{"formula": "Li3RuO4", "sg": "P2/c", "xc": "r2SCAN", "K_0 [GPa]": 100}
{"formula": "(221)-oriented Mn3 Pd5 surface", "sg": "Cmmm", "xc": "RPBE", "H adsorption energy (RPBE) [eV]": -0.33}
{"formula": "MgCd2S3", "sg": "Cmc21", "xc": "G0W0 with spin-orbit coupling", "calculated band gap [eV]": 3.42}
{"formula": "(21-30)-oriented Ni1 Pb3 Tb5 surface", "sg": "P63/mcm", "case": "no spin", "xc": "r2SCAN", "surface formation energy [J/m2]": 1.10}
{"formula": "SmPt3Zn2", "sg": "P6/mmm", "xc": "r2SCAN", "atomic volume [Å^3/atom]": 17.5}
{"formula": "Cs2KGaF6", "sg": "Fm-3m", "xc": "r2SCAN+rVV10", "mass density [g/cm3]": 4.60, "energy above the convex hull of competing phases [meV atom⁻¹]": -42, "cohesive energy per atom [eV/atom]": 4.23}
{"formula": "Mg1 Nb2 O6", "sg": "P21/c", "xc": "r2SCAN", "modulus of rigidity (G) [GPa]": 75, "E-modulus [GPa]": 193}
{"formula": "Mg3 Ni1 O4", "sg": "R-3m", "case": "neutral oxygen monovacancy", "xc": "r2SCAN+U with the RPA's correction", "RPA-corrected oxygen vacancy formation energy [eV]": 5.81}
{"formula": "Ac2 Sn4 Sr3", "sg": "P21/c", "xc": "r2SCAN+rVV10", "K_0 [GPa]": 41}
{"formula": "Ba1 O24 Pb7 Ti4 Zr4", "sg": "Fmm2", "xc": "r2SCANh", "E_f [eV/atom]": -2.73}
{"formula": "(11-20)-oriented Mg3 Mo1 O6 surface", "sg": "R3", "xc": "r2SCAN+rVV10", "remark": "from the mean of two faces 0.3 eV apart; a learned potential puts a cut that couldn't be used 0.39 J/m² lower", "semilocal electron affinity χ = E_vac − E_C [eV]": 4.94, "VBM depth below vacuum (semi-local functional) [eV]": 7.76}
{"formula": "Cr8 Lu1 O48 Sc7 Te8", "sg": "P-1", "xc": "r2SCAN+U", "K_0 [GPa]": 177}
{"formula": "Mg3 Se1 Te2", "sg": "Cc", "case": "anion: Se", "xc": "r2SCAN+rVV10", "ΔE_hydrolysis (to H2Se) [eV per H₂O]": -0.40}
{"formula": "Cu2 Ge1 S2 Te2 Zn1", "sg": "Pmn21", "xc": "HSEsol", "E_f [eV/atom]": -0.42}
{"formula": "ordered Ag2Sn0.25Ge0.75SeS2", "sg": "Cm", "xc": "r2SCANh", "calculated fundamental gap including spin–orbit effects [eV]": 1.36, "mass density [g/cm3]": 5.10, "energy above the convex hull of competing phases [meV atom⁻¹]": 13}
{"formula": "(101)-oriented distorted infinite-layer CaFeO2 surface", "xc": "r2SCAN+U+rVV10", "VBM depth below vacuum [eV]": 4.77}